a (100)-oriented SnHfSr₂O₆ surface in I4/m (film thickness 11.4 Å) was studied in revPBE, where its electron affinity equals 2.81 eV.